Calculated properties

We ran rev-vdW-DF2 on the band of the Si-O stretch of O bonded to Hf and Si (mixed with the Si-O stretch of OH bonded to Si; one mode per cell) at the reacting site before the step O-H* + O-Hf(C5H5)(NMe2)2* → (O)2Hf(C5H5)(NMe2)* + HNMe2 (earlier: HfCp(NMe2)3 binds at O-H and loses NMe2 as HNMe2) on amorphous SiO2 with 4.1 OH/nm² (1.5 nm² cell) (remark: one small patch, and a learned potential made the glass) and found that its bond length averaged over the stretching bonds is 1.627 Å.

We ran rev-vdW-DF2 on the band of the O-H stretch of OH bonded to Al and Zn (one mode per cell) at the reacting site after the step O-AlCl2* + H2O → O-AlCl(OH)* + HCl (earlier: AlCl3 monomer binds at O-H and loses Cl as HCl) on amorphous InGaZnO4 with 6.9 OH per nm² (1.2 nm² cell) (remark: one small patch, and a learned potential made the glass; the product may have lower forms) and found that its bond length averaged over the stretching bonds is 0.972 Å.

We ran rev-vdW-DF2 on the band of the antisymmetric C-H stretch of CH3 bonded to Si (the 2nd highest in wavenumber of 3 such; 2 modes per cell) at the reacting site after the step SiMe3(NMe2) → SiMe3* + NMe2* on GaN(10-10), clean surface (1.0 nm² cell) (remark: the product may have lower forms) and found that its bond length averaged over the stretching bonds is 1.103 Å.

We ran PBEsol on the band of the symmetric Hf-O stretch of OH bonded to Hf (mixed with the bend of OH bonded to Hf; antisymmetric Al-O stretch of OH bonded to two Al; one mode per cell) at the reacting site after the step O-H* + O-Hf(OH)3* → (O)2Hf(OH)2* + H2O (earlier: HfCl4 binds at O-H and loses Cl as HCl, then H2O replaces the grafted group's Cl with OH, releasing HCl (three times)) on hydroxylated α-Al2O3(0001) with a bridging OH density of 15.3 nm⁻² (1.4 nm² cell) (remark: the product may have lower forms) and found that its bond length averaged over the stretching bonds is 1.994 Å.

We ran PBEsol on the band of the symmetric C-H stretch of CH3 bonded to C (2 modes per cell) at the reacting site after the step SiH3(NiPr2) → SiH3* + NiPr2* on Mo(110) (clean) (1.1 nm² cell) (remark: the product may have lower forms) and found that its bond length averaged over the stretching bonds is 1.103 Å.

When the band of the C-C stretch of CH bonded to two C and Co (the lower in wavenumber of 2 such; one mode per cell) at the reacting site after the step CoCp(CO)2 → Co(C5H5)(CO)* + CO* on Rh(111) (clean) (1.0 nm² cell) is calculated with rev-vdW-DF2 (remark: the product may have lower forms), the bond length averaged over the stretching bonds is 1.432 Å.

When the band of the Hf-O stretch of O bonded to Hf and three Zr (mixed with the Zr-O stretch of O bonded to Hf and three Zr; Zr-O stretch of O bonded to Hf and Zr; one mode per cell) at the reacting site before the step O-H* + O-HfCl3* → (O)2HfCl2* + HCl (earlier: HfCl4 binds at O-H and loses Cl as HCl) on hydroxylated monoclinic ZrO2(-111) (bridging OH density 4.5 nm⁻²) (1.3 nm² cell) is calculated with rev-vdW-DF2, the bond length averaged over the stretching bonds is 2.111 Å.

We ran PBEsol on the band of the Hf-O stretch of OH bonded to Hf (mixed with the motion of the slab's own bonds; one mode per cell) at the reacting site before the step O-H* + Ru(EtCp)(dmpd) → O-Ru(EtCp)* + Hdmpd (dmpd = 2,4-dimethylpentadienyl) on hydroxylated monoclinic HfO2(-111), with 2.3 terminal OH and 2.3 bridging OH per nm² (1.3 nm² cell) and found that its bond length averaged over the stretching bonds is 2.049 Å.

We ran PBEsol on the band of the symmetric N-C stretch of CH3 bonded to N (one mode per cell) at the reacting site before the step NMe2* → MeN=CH2* + H* (earlier: NMe2 is adsorbed alone) on Ru(0001) (clean) (1.0 nm² cell) and found that its bond length averaged over the stretching bonds is 1.458 Å.

We ran rev-vdW-DF2 on the band of the Si-N stretch of NH2 bonded to Hf and Si (one mode per cell) at the reacting site after the step N-H* + Hf(NMe2)4 → N-Hf(NMe2)3* + HNMe2 on β-Si3N4(0001) functionalized with NH2 at 6.0/nm² and NH at 6.0/nm² (1.5 nm² cell) (remark: the product may have lower forms) and found that its bond length averaged over the stretching bonds is 1.773 Å.

We ran r²SCAN+rVV10 on the band of the symmetric N-C stretch of CH3 bonded to N (3 modes per cell) at the reacting site after the step Ge-H* + Hf(NMe2)4 → Ge-Hf(NMe2)3* + HNMe2 on (2×1)-reconstructed Ge(100) surface with each dimer atom capped by a single H (1.3 nm² cell) (remark: the product may have lower forms) and found that its bond length averaged over the stretching bonds is 1.450 Å, its bond-projected interatomic force constant in Cartesian coordinates is 20.1 eV/Å² and its contrib. of named motion to band is 75 %.

We ran r²SCAN+rVV10 on the band of the C-C stretch of CH bonded to two C and Ru (the lower in wavenumber of 2 such; one mode per cell) at the reacting site after the step RuCp2 → Ru(C5H5)* + C5H5* on Ir(111) (clean) (1.0 nm² cell) (remark: the product may have lower forms) and found that its bond length averaged over the stretching bonds is 1.426 Å and its bond-projected interatomic force constant in Cartesian coordinates is 28.1 eV/Å².

When the band of the W-O stretch of O bonded to Hf and two W (one mode per cell) at the reacting site after the step HfCl4 → HfCl3* + Cl* on W(110) with a (2×1) half-layer of O in threefold hollows (1.1 nm² cell) is calculated with PBEsol (remark: the product may have lower forms), the bond length averaged over the stretching bonds is 2.151 Å.

When the band of the antisymmetric P-H stretch of PH2 bonded to Si (one mode per cell) at the reacting site after the step PH3(g) → PH2* + H* (at the two atoms of one dimer (bare Si and bare Si)) on Si0.25Ge0.75(001)-2×1 (clean) (2.5 nm² cell) is calculated with PBEsol (remark: the product may have lower forms), the bond length averaged over the stretching bonds is 1.439 Å.

When the band of the antisymmetric N-C stretch of CH3 bonded to N (mixed with the rock of CH3 bonded to N; one mode per cell) at the reacting site after the step SiMe3(NMe2) → SiMe3* + NMe2* on hexagonal-phase La2O3(0001), bare (1.2 nm² cell) is calculated with PBEsol (remark: the product may have lower forms), the bond length averaged over the stretching bonds is 1.447 Å.

We ran rev-vdW-DF2 on the band of the antisymmetric Si-H stretch of SiH3 bonded to Si (one mode per cell) at the reacting site after the step Si2H6(g) → SiH3* + SiH3* (at two bonded surface atoms (bare Si and bare Ge)) on (110)-oriented silicon with hydrogen surface termination outside the reaction site (1.3 nm² cell) (remark: the product may have lower forms) and found that its bond length averaged over the stretching bonds is 1.499 Å.